Calculated properties

compound  case  theory  remark  log₁₀ Dq (cm² s⁻¹), q = +1, at 100 °C  log₁₀ Dq (cm² s⁻¹), q = +1, at 200 °C  log₁₀ Dq (cm² s⁻¹), q = +1, at 300 °C  log₁₀ Dq (cm² s⁻¹), q = +1, at 400 °C
H_i in low-density a-InGaZnO4 (ρ = 5.24 g/cm³)  number of atoms: 168, sample index: 8  HSE06 + transition-state theory with r2SCAN prefactors  a learned potential made the glass; the activation energy is too high, to judge by measurements  -22.4  -18.1  -15.3  -13.3